Simulation summary

When WZ AlAs is calculated with PBE, the lattice parameter a is 4.047 Å and the c-axis lattice parameter is 6.651 Å.

We ran PBE+D3(BJ) on a (11-20)-oriented surface of B3 In1 P2 Sb2 in R3m (film thickness 3.7 Å) and found that its calculated E_g (direct) is 1.288 eV.

We ran PET-OMAD-S (machine-learned potential) on Pb4SnS3Te2 in I4mm and found that its formation energy is -0.43 eV atom⁻¹.

When C1 Si3 in R-3 is calculated with GFN1-xTB (tight binding), the mean atomic volume is 14.6 Å³/atom.